rutile SnO2 in P42/mnm, Y on Sn's site, charge 0, spin 1/2, about Cs symmetry, nucleus: O with 2 Sn at 2.14 to 2.15 Å and 1 Y at 2.38 Å, with the most spin | r2SCAN on HSE06 geometries | CQ(¹⁷O) -8.55 MHz | N↑ − N↓ in the atom's Voronoi cell 0.631 electrons
InP (F-43m) with F on 3.12% of the P sites (6.1×10²⁰ cm⁻³), periodic array of neutral dopants, at the undoped r2SCAN+rVV10 lattice, site symmetry mm2, no spin-orbit coupling | LAK on r2SCAN geometries (remark: not checked against measurements; another form is close in energy, and other methods may prefer it) | change in VBM energy due to doping, with the host atom cores as reference -0.053 eV | spectral weight retained by the valence band edge 88 % | F share of the VB edge 0.4 % | CBM shift upon doping, with host-core alignment 0.121 eV | CBM spectral weight 81 % | CBM weight on F 0.1 %
O-vacancy–F complex near the SiO2/Si0.75Ge0.25(001) interface (Si0.75Ge0.25 strained to Si), within Si0.75Ge0.25, 0.3 Å from interface no. 1 | DFT-HSE06 (remark: one site in one model; this method missed its lab check) | E(+1/-1) − EV, with EV of Si0.75Ge0.25 0.68 eV
Hf substituting for Ga near the a-HfO2/a-InGaZnO4 interface, z = 2.2 Å into a-InGaZnO4 (z = 0 at interface 1), bonding neighbors: 5 O | DFT-HSE06 (remark: one site in one model) | net spin moment, q = +1 0.00 μ_B | closest-neighbor bond length of the Hf atom, to O, charge state +1 1.925 angstrom | IAO charge of the Hf atom, charge state +1 1.54 e